Computed values

Within DFT-r2SCAN, IrPt2Cu (space group R-3m) is found to have an absorption of a small sphere in water (400 to 700 nm) of 11 μm²/μm³ and an absorption of a small sphere in water (700 to 1350 nm) of 1.9 μm²/μm³.

Y4Al5Si2 (space group P2/m) was studied in DFT-r2SCAN, where its absorption of a small sphere in water (400 to 700 nm) equals 14 μm²/μm³ and its absorption of a small sphere in water (700 to 1350 nm) equals 5.8 μm²/μm³.

Y3ThP4 (space group #65) was studied in DFT-r2SCAN, where its absorption of a small sphere in water (400 to 700 nm) equals 9.6 μm²/μm³ and its absorption of a small sphere in water (700 to 1350 nm) equals 11 μm²/μm³.

Within DFT-r2SCAN, FeRuRhSn (space group #216) is found to have an absorption of a small sphere in water (400 to 700 nm) of 11 μm²/μm³ and an absorption of a small sphere in water (700 to 1350 nm) of 3.6 μm²/μm³.

CaMg9Ag2 (space group #141) was studied in DFT-r2SCAN, where its absorption of a small sphere in water (400 to 700 nm) equals 13 μm²/μm³ and its absorption of a small sphere in water (700 to 1350 nm) equals 2.5 μm²/μm³.

Within DFT-r2SCAN, Ag4AuAl (space group #65) is found to have an absorption of a small sphere in water (400 to 700 nm) of 28 μm²/μm³ and an absorption of a small sphere in water (700 to 1350 nm) of 1.4 μm²/μm³.

Within DFT-r2SCAN, YMg3Ag (space group #11) is found to have an absorption of a small sphere in water (400 to 700 nm) of 18 μm²/μm³ and an absorption of a small sphere in water (700 to 1350 nm) of 4.3 μm²/μm³.

NbCuZn (space group #11) was studied in DFT-r2SCAN, where its absorption of a small sphere in water (400 to 700 nm) equals 14 μm²/μm³ and its absorption of a small sphere in water (700 to 1350 nm) equals 4.5 μm²/μm³.